At the rev-vdW-DF2 level, a 2D slab of HfBiTe (bilayer, 180° twist, Te on top of Hf) (remark: doubtful) shows a work function of 4.78 eV.
According to rMS-RPBEl, a sheet of Ni3GaTe2 has a work function of 4.15 eV.
At the LDA level, a 2D slab of cobalt(II) selenide (bilayer, one layer rotated by 180°, Se directly above Se) shows a work function of 4.39 eV.
According to r²SCAN+rVV10, a 2D slab of Mn2SSe2 (bilayer, 0° twist, Se atop Se) has a work function of 5.68 eV.
According to r²SCAN+rVV10, a 2D slab of ordered Sn0.5Ge0.5Te (bilayer, one layer rotated by 180°, Sn over deeper-lying Te) (remark: doubtful) has a work function of 4.86 eV.